Task: estimate the r2SCAN meta-GGA result for Sc2ZrIr3 (P4/mmm).
Answer: bulk modulus K 179 GPa

Q: What does r2SCAN+rVV10 give for monoclinic Ni₂TaTeSe₂ (P2₁/m)?
A: The N(E_F) with SOC is 0.44 per eV per atom.

Q: What does r2SCAN meta-GGA give for orthorhombic Au₄Pd₃Sr₂ (Fmmm)?
A: The V_zz at the Sr nucleus is 4.70 ×10²¹ V/m², the quadrupole asymmetry parameter for strontium is 0.11, the size of the Sr NMR quadrupolar coupling C_Q is 34.6 MHz and the position of the highest-frequency peak in the strontium NQR spectrum is 5.77 MHz.

Q: What does r2SCAN meta-GGA give for cubic zinc monoselenide (Fm-3m)?
A: The elastic stiffness C11 is 129 GPa, the elastic stiffness C12 is 58.0 GPa and the elastic stiffness C44 is 45.5 GPa.

Q: What does GW (G0W0@r2SCAN) give for Sr3V2H2O5 (Immm)?
A: The calculated VBM–CBM gap is 1.75 eV.

Task: estimate the r2SCAN meta-GGA result for monoclinic Fe₃MnB₄ (Pm).
Answer: m(Mn) 2.43 μB

Q: What does r2SCAN meta-GGA give for orthorhombic SnTi (Pnma)?
A: The imaginary part of the interband dielectric function at 3 eV is 12 and the imaginary part of the interband dielectric function at 5 eV is 14.

Task: estimate the r2SCAN meta-GGA result for tetragonal PdRh₃La₂Sb₄ (P-4m2).
Answer: D(E_F) 0.58 per eV per atom

Task: estimate the r2SCAN meta-GGA result for tetragonal Zn₂GeSiAs₄ (I-42m).
Answer: shear elastic modulus 45.3 GPa, E 113 GPa, lateral contraction ratio ν 0.24, density ρ 5.02 g cm⁻³, B 73.2 GPa and elastic anisotropy (universal index) 0.49

Task: estimate the r2SCAN+rVV10 result for C12H10O2PbS2 (P21/c).
Answer: linear pressure coefficient of E_g -16.6 meV/GPa, calculated slope of E_g versus the natural logarithm of volume 0.39 eV, calculated derivative of the smallest direct gap with respect to ln V -2.18 eV and B 23.5 GPa

Task: estimate the r2SCAN+rVV10 result for 121Sb Mössbauer spectroscopy of orthorhombic Zn₂BaSb₂ (Pnma).
Answer: site-averaged isomer shift δ_IS (rel. to InSb) 1.11 mm/s

Q: What does HSE06 hybrid DFT give for rhombohedral PbBaNa₂Br₆ (R3)?
A: The calculated VBM–CBM gap is 4.70 eV.

Q: What does r2SCAN meta-GGA give for orthorhombic PdRuLa₂ (Amm2)?
A: The product of resistivity and electron mean free path along the least favourable axis is 34.5 ×10⁻¹⁶ Ω m².

Task: estimate the r2SCAN meta-GGA result for orthorhombic PtMo₃Ti₄ (Pmmm).
Answer: color coordinate L* 80, CIELAB a* (+ red, − green) 1, b* 4 and CIELAB chroma C* 4

Task: estimate the r2SCAN meta-GGA result for cubic Zn₂₃Lu₆ (Fm-3m).
Answer: average net Bader charge per Lu atom 1.38 e and average net Bader charge per Zn atom -0.36 e

Q: What does r2SCAN+rVV10 give for K3NaAu2As2 (Pm)?
A: The hole eff. mass (b direction) is 1.3 m_e, the effective hole mass along a direction tilted 8° from the normal to the a–b plane is 1.5 m_e and the hole effective mass at 8 degrees from the crystallographic a direction is 3.9 m_e.